According to PBEsol, the (010) surface of Cu3AlIn2O6 (space group C2/m) (14.2 Å film) has an average nearest-neighbor distance of 1.885 Å, a film thickness (nucleus to nucleus) of 12.45 Å and a shortest nearest-neighbor distance of 1.810 Å. According to PBEsol, C49 TiSi₂ has an electronic density of states near the Fermi level (within about 0.2 eV) of 0.269 states/eV per atom. According to rev-vdW-DF2, a neutral Al monovacancy (V_Al) in ordered Ga₀.₇₅Al₀.₂₅As (space group I222, orthorhombic) (biaxially strained by +0.5% in the (100) plane, supercell of 32 atoms, pure-element chemical potentials) (remark: doubtful: it includes the strain energy of another functional's geometry) has an E_form of 3.3 eV. According to rev-vdW-DF2, Ni₃Al₄(1 1 0) (space group C2/m, monoclinic) (film thickness 3.6 Å) has an electronic density of states near the Fermi level (within about 0.2 eV) of 0.634 states/eV per atom. At the r2SCAN+rVV10 level, a neutral O monovacancy (V_O) (next to 1 W) in α-WO₃ (space group P4/nmm, tetragonal) (calculated in a cell of 32 atoms) (remark: doubtful) shows a net μ_spin per cell of 0.441 μB and a highest spin moment of any atom of 0.133 μB. According to PBE, a (100)-cut slab of Y₃Au₂ (roughly 8 angstroms thick) has a work function of 3.4 eV. In experiments on La2O3 (P-3m1), the band gap is 5.4 eV. According to PBEsol, hexagonal La₂O₃ has a calculated largest energy gap near the Fermi level of 3.782 eV and a calculated energy separation between the highest filled and lowest empty states of 3.782 eV. According to rev-vdW-DF2, a 2D form of HfTiSe₂Te₂ (space group Pm, monoclinic) (2 layers thick) has an electronic density of states near the Fermi level (within about 0.2 eV) of 0.326 states/eV per atom.